Calculated properties

- HfO2-on-germanium system with (001) substrate orientation, Ge dangling bond (backed by three Ge) with added Cl (charge 0; 0.2 Å into the amorphous HfO2 from the interface; nearest its centre are Cl at 1.1 Å, Ge at 1.1 Å and Ge at 3.0 Å) in a stack: PBEsol on HSE06 geometries (remark: atoms' shifts narrowly missed their lab check; one small model of the interface; includes a wider rearrangement of the stack) defect-induced initial-state Ge 2p core-level shift for one atom 1.1 Å from the defect center 0.46 eV, initial-state contribution to the defect-induced Ge 2p binding-energy shift ΔEB, averaged over 2 atoms at a distance of 3.0 Å from the defect center 0.07 eV, defect-induced initial-state Ge 2p core-level shift for one atom 3.1 Å from the defect center 0.13 eV, defect-induced O 1s XPS binding energy shift in the initial-state approximation for an atom located 3.7 Å from the center of the defect, ranked 3rd of the 3 types there in descending order of value -0.07 eV, initial-state contribution to the defect-induced O 1s binding-energy shift ΔEB of an individual atom 3.7 Å from the defect center (algebraically 2nd highest of 3 distinct shifts at that distance) 0.06 eV, initial-state O 1s core-level shift (CLS) in binding energy due to the defect for a single atom at 3.7 Å from its centre (highest in value of 3 inequivalent sites there) 0.16 eV